Task: estimate the SevenNet-l3i5 (machine-learned potential) result for ordered Sc0.5Al0.5N (P3m1, trigonal) ((0001)-plane biaxial strain: +1.6%).
Answer: E_strain 4.434 meV atom⁻¹ and half-trace of the in-plane stress tensor (compression negative) 3.333 GPa

Q: What does GFN1-xTB (tight binding) give for AlB3N4 (P-43m, cubic) (sheared by +2.25% between the [110] and [001] axes)?
A: The E_strain is 2.458 meV atom⁻¹ and the shear component of the stress tensor is 4.836 GPa.

Task: estimate the RPBE result for Al ((110)-plane biaxial strain: +0.5%) (remark: doubtful: the k-mesh, or the interpolation on it, may be too coarse).
Answer: E_strain 0.165 meV atom⁻¹ and half-trace of the in-plane stress tensor (compression negative) 0.557 GPa

Q: What does PET-OMAD-S (machine-learned potential) give for hcp Sc (P63/mmc, hexagonal) (-3% [0001] uniaxial strain)?
A: The E_strain is 4.231 meV atom⁻¹ and the uniaxial tensile stress (negative in compression) is -2.178 GPa.

Q: What does Tersoff (force field) give for Ge2Si (I41/amd, tetragonal) ((001)-plane biaxial strain: +3%)?
A: The E_strain is 17.75 meV atom⁻¹ and the half-trace of the in-plane stress tensor (compression negative) is 4.199 GPa.

Q: What does DFT-PBEsol give for Nowotny–Juza ZnLiP (uniaxial strain ∥ [111]: -2.25%, transverse dimensions constant)?
A: The E_strain is 4.086 meV atom⁻¹ and the uniaxial tensile stress (negative in compression) is -3.616 GPa.

Q: What does DFT-PBEsol give for ordered Sc0.5In0.5N (P-4m2, tetragonal) (+1.2% [001] uniaxial strain)?
A: The E_strain is 0.440 meV atom⁻¹ and the uniaxial tensile stress (negative in compression) is 0.879 GPa.

Task: estimate the DFT-PBEsol result for antifluorite Rb2S (Fm-3m) (+2.25% uniaxial strain along [001], other dimensions held).
Answer: E_strain 0.718 meV atom⁻¹ and uniaxial tensile stress (negative in compression) 0.699 GPa

Q: What does PET-OMAD-S (machine-learned potential) give for AlBN2 (R3m) (-2% biaxial strain in the (11-20) plane)?
A: The E_strain is 11.66 meV atom⁻¹ and the half-trace of the in-plane stress tensor (compression negative) is -11.72 GPa.

Task: estimate the DFT-PBE result for rutile SnO2 (P42/mnm, tetragonal) ((001)-plane biaxial strain: -2%).
Answer: E_strain 9.147 meV atom⁻¹ and half-trace of the in-plane stress tensor (compression negative) -5.635 GPa

Q: What does WC give for GaSrGeH (P3m1, trigonal) ((0001)-plane biaxial strain: +1.5%)?
A: The E_strain is 3.621 meV atom⁻¹ and the half-trace of the in-plane stress tensor (compression negative) is 2.205 GPa.

Task: estimate the PET-MAD-S 1.6 (machine-learned potential) result for GaSb ((110)-plane biaxial strain: -1%).
Answer: E_strain 1.863 meV atom⁻¹ and half-trace of the in-plane stress tensor (compression negative) -1.058 GPa

Task: estimate the PET-MAD-S 1.6 (machine-learned potential) result for GaScYN3 (P3m1, trigonal) ((0001)-plane biaxial strain: -2.25%).
Answer: E_strain 17.19 meV atom⁻¹ and half-trace of the in-plane stress tensor (compression negative) -10.86 GPa

Q: What does PET-MAD-S 1.6 (machine-learned potential) give for fluorite CdF2 (Fm-3m) (-1% uniaxial strain along [001])?
A: The E_strain is 0.605 meV atom⁻¹ and the uniaxial tensile stress (negative in compression) is -1.511 GPa.

Task: estimate the PET-MAD-S 1.6 (machine-learned potential) result for anti-NiAs-type NbN (+2% (0001) biaxial strain, out-of-plane dimension fixed).
Answer: E_strain 17.15 meV atom⁻¹ and half-trace of the in-plane stress tensor (compression negative) 12.46 GPa

Task: estimate the PET-OMat-S (machine-learned potential) result for rorisite (CaFCl) ((001)-plane biaxial strain: +3%).
Answer: E_strain 6.320 meV atom⁻¹ and half-trace of the in-plane stress tensor (compression negative) 1.966 GPa

Task: estimate the PET-OMAD-S (machine-learned potential) result for LaKS2 (R-3m, rhombohedral) ((0001)-plane biaxial strain: +1.5%).
Answer: E_strain 2.749 meV atom⁻¹ and half-trace of the in-plane stress tensor (compression negative) 1.023 GPa

Q: What does PET-OMat-S (machine-learned potential) give for SiC (P3m1) (+1.5% biaxial strain in the (0001) plane, other dimensions held)?
A: The E_strain is 7.578 meV atom⁻¹ and the half-trace of the in-plane stress tensor (compression negative) is 7.192 GPa.

Task: estimate the MACE-MPA-0 (machine-learned potential) result for AlB2-type ZrB2 ((10-10)-plane biaxial strain: -0.5%).
Answer: E_strain 0.966 meV atom⁻¹ and half-trace of the in-plane stress tensor (compression negative) -2.975 GPa

Task: estimate the DFT-PBE result for NaCl-type LiI (uniaxial strain ∥ [001]: +2%, transverse dimensions constant).
Answer: E_strain 1.112 meV atom⁻¹ and uniaxial tensile stress (negative in compression) 0.617 GPa

Q: What does rev-vdW-DF2 give for antifluorite Na2Te (-1.6% [110] uniaxial strain)?
A: The E_strain is 0.997 meV atom⁻¹ and the uniaxial tensile stress (negative in compression) is -0.488 GPa.

Task: estimate the MACE-MPA-0 (machine-learned potential) result for Nb ((001)-plane biaxial strain: +1.5%).
Answer: E_strain 5.603 meV atom⁻¹ and half-trace of the in-plane stress tensor (compression negative) 3.166 GPa

Task: estimate the DFT-PBEsol result for HfSiC2 (P-4m2) (-1% uniaxial strain along [100]).
Answer: E_strain 1.088 meV atom⁻¹ and uniaxial tensile stress (negative in compression) -2.687 GPa

Q: What does PET-OMat-S+D3(BJ) (machine-learned potential) give for CdTe (-3% [111] uniaxial strain)?
A: The E_strain is 4.024 meV atom⁻¹ and the uniaxial tensile stress (negative in compression) is -1.308 GPa.

Task: estimate the MEAM (force field) result for AlN ((10-10)-plane biaxial strain: -0.5%).
Answer: E_strain 0.487 meV atom⁻¹ and half-trace of the in-plane stress tensor (compression negative) -1.500 GPa

Q: What does DFT-PBE give for ordered Ge0.5Si0.5C (P-4m2, tetragonal) ((100)-plane biaxial strain: +1%)?
A: The E_strain is 3.333 meV atom⁻¹ and the half-trace of the in-plane stress tensor (compression negative) is 4.694 GPa.

Q: What does MACE-MPA-0 (machine-learned potential) give for Ge3Si (P-4m2) (+3% biaxial strain in the (001) plane, other dimensions held)?
A: The E_strain is 19.95 meV atom⁻¹ and the half-trace of the in-plane stress tensor (compression negative) is 4.343 GPa.

Task: estimate the PET-OMAD-S (machine-learned potential) result for L10 AlTi (+3% (001) biaxial strain, out-of-plane dimension fixed).
Answer: E_strain 19.48 meV atom⁻¹ and half-trace of the in-plane stress tensor (compression negative) 6.242 GPa

Q: What does DFT-PBEsol give for cristobalite-like BPO4 ((100)-plane biaxial strain: +1.5%)?
A: The E_strain is 2.672 meV atom⁻¹ and the half-trace of the in-plane stress tensor (compression negative) is 2.818 GPa.

Q: What does PET-OMat-S (machine-learned potential) give for cubic SrF2 (Fm-3m) (-2.4% biaxial strain in the (001) plane, other dimensions held)?
A: The E_strain is 9.677 meV atom⁻¹ and the half-trace of the in-plane stress tensor (compression negative) is -4.081 GPa.

Task: estimate the PBE+D3 result for 2H-SnS2 (+1% (0001) biaxial strain, out-of-plane dimension fixed).
Answer: E_strain 2.155 meV atom⁻¹ and half-trace of the in-plane stress tensor (compression negative) 1.476 GPa

Q: What does GFN1-xTB (tight binding) give for lonsdaleite Si (+2.4% [11-20] uniaxial strain)?
A: The E_strain is 4.835 meV atom⁻¹ and the uniaxial tensile stress (negative in compression) is 2.892 GPa.